{"formula": "Ca2 Hf1 O4", "sg": "Pbca, no. 61", "xc": "HSE06 hybrid DFT", "mean atomic volume [Å³/atom]": 13.8}
{"formula": "La1 S3 Sb1", "sg": "Pna2_1, no. 33", "xc": "r2SCAN meta-GGA", "calculated energy band gap [eV]": 1.51}
{"formula": "Cs2HgSnTe4", "sg": "I-42m", "xc": "HSE06 hybrid DFT", "calculated energy band gap [eV]": 1.34}
{"formula": "Tl2Cd7Te10", "sg": "C2", "xc": "r²SCAN+rVV10", "mean atomic volume [Å³/atom]": 35.2}